DFT results

crystal  space group  method  density of states within about 0.2 eV of the Fermi level [states/eV per atom]  spin polarisation near the Fermi level [%]  largest spin moment on one atom [μB]
rhombohedral intermetallic Co$_2$CuAl$_2$  R3m  LAK  0.503  -33.61  2.032